C-for-Si substitution in the near-interface region of the SiO$_{2}$/4H-SiC(1$\bar{1}$00) stack, in 4H-SiC at 1.3 Å from interface 2, a (3C, 1O)-coordinated site by HSE (remark: one site in one model; shallow levels aren't counted) → most stable charge state from the VBM to the CBM of 4H-SiC 0.00 e